{"formula": "interstitial H atom in the vicinity of the a-Hf0.5Zr0.5O2/a-SiO2 interface", "case": "on the a-SiO2 side, 1.3 Å from interface 1, bonds: 1 O at charge +1, 1 Si at charge -1", "xc": "HSE06", "remark": "one site in one model; a metastable level; the H stays a proton, with its electrons on the stack's own atoms; its depth differs with its charge; this method missed its lab check", "E(0/-1) − E_V, with E_V of amorphous Hf0.5Zr0.5O2 [eV]": 2.33, "(0/-1) charge transition level below the CBM of amorphous Hf0.5Zr0.5O2 [eV]": 2.98, "E(0/-1) − E_V, with E_V of amorphous SiO2 [eV]": 3.10, "(0/-1) charge transition level below the CBM of amorphous SiO2 [eV]": 4.37}